## triclinic C₃H₁₀Cu₂N₁₄ (P-1, #2)
r²SCAN+rVV10 results
formation energy: 0.16 eV/atom